Simulation summary

## methylated amorphous SiO2 with 2.8 Si-CH3/nm² and 1.4 OH/nm² (model of SiOCH), tris(dimethylamino)(methyl)silane adsorbed, lateral cell area 1.45 nm², under 10 Pa of gas
transition-state theory on rev-vdW-DF2//r²SCAN+rVV10 results
remark: not checked against measurements; one patch of a glass that a learned potential made; the slab may have a lower form
lg θeq for molecular adsorption at 250 °C, with no reactions considered: -7.2